1. B2 TiCo (Pm-3m), -0.75% uniaxial strain along [111]: GGA-PBE (remark: doubtful) a-axis length 2.968 Å, density 6.782 g/cm3, mean nearest-neighbour distance 2.553 Å, shortest bond length from Ti to its first coordination sphere 2.553 Å, largest Ti–ligand distance in the first coordination shell 2.576 Å, mean transverse strain ε_trans 0.249 % [measured: unstrained TiCo (CsCl type, Pm-3m): a = 2.995 Å]
2. Pt4AlTlP3I3 (P3m1), -3% uniaxial strain along [0001]: GGA-PBEsol a-axis length 7.402 Å, c-axis lattice parameter 5.346 Å, density 9.723 g/cm3, mean nearest-neighbour distance 2.513 Å, shortest bond length from Tl to its first coordination sphere 2.877 Å, largest Tl–ligand distance in the first coordination shell 2.954 Å
3. CGe2Si3 (P3m1, no. 156), at 8 GPa: GGA-PBEsol a-axis length 3.530 Å, c-axis lattice parameter 8.993 Å, density 4.132 g/cm3, mean nearest-neighbour distance 2.109 Å, shortest bond length from Ge to its first coordination sphere 2.265 Å, largest Ge–ligand distance in the first coordination shell 2.332 Å
4. InNi2Sb (P21, no. 4), at 9 GPa: GGA-PBEsol a-axis length 4.841 Å, unit-cell parameter b 4.968 Å, c-axis lattice parameter 4.991 Å, density 9.832 g/cm3, mean nearest-neighbour distance 2.528 Å, shortest bond length from Sb to its first coordination sphere 2.493 Å
5. ordered W0.25Mo0.75Te2 (Imm2, no. 44): r²SCAN+rVV10 a-axis length 3.546 Å, unit-cell parameter b 28.42 Å, c-axis lattice parameter 6.143 Å, density 8.007 g/cm3, mean nearest-neighbour distance 2.724 Å, shortest bond length from W to its first coordination sphere 2.723 Å
6. Mg4MnO5 (P3m1, no. 156): PBE+U a-axis length 3.334 Å, c-axis lattice parameter 26.11 Å
7. Fe5Ni (C2/m, no. 12), +1.2% uniaxial strain along [010]: GGA-PBEsol a-axis length 8.811 Å, unit-cell parameter b 2.873 Å, c-axis lattice parameter 5.545 Å, density 8.427 g/cm3, mean nearest-neighbour distance 2.430 Å, shortest bond length from Fe to its first coordination sphere 2.429 Å
8. rock salt sodium fluoride: GGA-PBE a-axis length 4.696 Å, density 2.692 g/cm3, mean nearest-neighbour distance 2.348 Å, shortest bond length from Na to its first coordination sphere 2.348 Å, largest Na–ligand distance in the first coordination shell 2.348 Å [measured: a = 4.624 Å (rock salt), density = 2.79 g/cm³ (293 K)]